DFT results

HSE06 on r2SCAN geometries predicts that a Ga atom (bonded to 4 O; 2.96 Å from the defect) at an O vacancy (charge 0; the missing O was bonded to 1 In and 2 Ga; nearest metals Ga at 1.9 Å, In at 2.2 Å, Ga at 3.0 Å, In at 3.0 Å and Zn at 3.5 Å) in amorphous InGaZnO4 (remark: such values missed their lab check; a learned potential made the glass; includes a lasting rearrangement of the glass) has a C_Q(⁷¹Ga) of -27.5 MHz.

LAK on r2SCAN geometries predicts that a Ga atom (bonded to 6 O; to 5 O without the defect; 3.86 Å from the defect) at interstitial H (charge -1; as H on metal; nearest metals Zn at 1.6 Å, Zn at 2.0 Å, Ga at 2.5 Å, In at 3.2 Å and In at 3.2 Å) in amorphous indium gallium zinc oxide with an atomic ratio of In:Ga:Zn = 4:2:3 (remark: such values missed their lab check; a learned potential made the glass; usually not the lowest form at this charge) has a C_Q(⁷¹Ga) of 20.5 MHz.